Calculated properties

clean (110) surface of molybdenum, MoO2Cl2 adsorbed on a full inhibitor layer of trimethylamine (bound by NMe3 → C3H8N* + ½ H2; 3.3 per nm²), less one molecule per cell,, lateral cell area: 1.54 nm² by r2SCAN+rVV10 (remark: a better pose may have been missed) => minimum distance between molybdenum atoms of the molecule and surface molybdenum atoms 2.65 Å, height of the precursor's Mo relative to the undisturbed layer's topmost non-H atom -1.2 Å, net Bader charge of the adsorbed molecule -2.24 e